Calculated properties

theta-Al2O3, defect pair of oxygen-site nitrogen and oxygen-site nitrogen, charge +1, spin 1/2, on the O site with 3 Al at a mean 1.79 Å and the O site with 3 Al at a mean 1.79 Å, about C2h symmetry, nucleus: Al with 4 O at 1.75 to 1.80 Å, 4.56 Å from the atom with the most spin, mean of 4 alike by DD-PBE0 on HSE06 geometries (remark: this charge is never the stable one; the isotropic part lacks core polarization) => ²⁷Al isotropic hyperfine coupling constant 1.30 MHz, ²⁷Al anisotropic hyperfine constant b (A∥ = a + 2b) 0.32 MHz
wurtzite AlN [P63mc], Zr on Al's site next to Zr on Al's site, charge +1, spin 1/2, about Cs symmetry, nucleus: Al with 4 N at 1.85 to 1.90 Å, 3.25 Å from the atom with the most spin by r2SCAN on HSE06 geometries (remark: the isotropic part lacks core polarization) => ²⁷Al isotropic hyperfine coupling constant 10.4 MHz, ²⁷Al anisotropic hyperfine constant b (A∥ = a + 2b) 0.86 MHz